{"formula": "bare Ru(0001) versus 4H-SiC(0001), with one OH on each top Si atom", "case": "initial uptake of bis(cyclopentadienyl)ruthenium with no inhibitor, precursor at 10 Pa", "xc": "transition-state theory on r2SCAN+rVV10 (no better than guessing on published processes)", "remark": "this method missed its lab check on sticking probabilities; first steps on ideal surfaces, not a film's selectivity; this approach missed its lab check on selectivity; uptake on Ru(0001) may be too high; uptake on hydroxylated SiC may be too low", "log₁₀ of the uptake selectivity ratio, Ru(0001) over hydroxylated SiC, at 150 °C": 33.3, "log₁₀ of the uptake selectivity ratio, Ru(0001) over hydroxylated SiC, at 250 °C": 27.7, "log₁₀ of the uptake selectivity ratio, Ru(0001) over hydroxylated SiC, at 350 °C": 23.8}